Calculated properties

[r²SCAN] Ba2CoN2 (#12): electron effective mass = 0.95 m_e
[r²SCAN] La4Ni2Ag (#63): electrons per atom (filled shells, Ag 4d) = 9.8, band centre from the Fermi level (filled shells, Ag 4d) = -5.21 eV